First-principles data

r2SCAN meta-GGA gives LaAg2Al3 (11-21) [P6/mmm] a surface energy γ of 1.16 J/m².
r2SCAN+rVV10 predicts that Ag4Hg3Sn2Se9 [P1] has a net magnetic moment μ of 0.00 μB/atom.
r2SCAN meta-GGA predicts that C15 NaPt2 has a crystallographic density D_x of 12.99 g/cm^3, an energy relative to competing phases of -200 meV per atom, a cohesive energy of 4.58 eV/atom and a density of states at the Fermi level of 0.35 per eV per atom.
PBEsol+DMFT at 600 K with a fixed double counting, paramagnetic predicts that Fe2TaAl [P4/mmm] has a DMFT gap in the paramagnetic phase of 0.0 eV, a mass enhancement m*/m from DFT+DMFT of 1.52, a DMFT-calculated electronic heat capacity coefficient per f.u. of 4.6 mJ/(mol K²), a largest equal-time local moment ⟨m_z²⟩^(1/2) from dynamical mean-field theory (DMFT) of 1.69 μ_B and a max. long-lived local moment m_z (DMFT, PM phase) of 0.20 μ_B.